Computed values

Q: What does ωB97M-V/SMD//B3LYP-D4 give for the second transition state in the aqueous cleavage of the Ti-O bond of Ti(OH)3-OTi(OH)3 (a cluster model of TiO2) by HF2⁻ (1 further explicit water, etchant at 1 mol/L, a path on which the metal first binds the new group; at this point: Ti-F forms)?
A: The Ti–O(leaving group) Wiberg bond index is 0.67, the IAO charge on the central Ti atom is 1.42 e, the IAO charge on the leaving O is -0.76 e and the Wiberg bond index (WBI) for the incipient Ti–F bond is 0.14.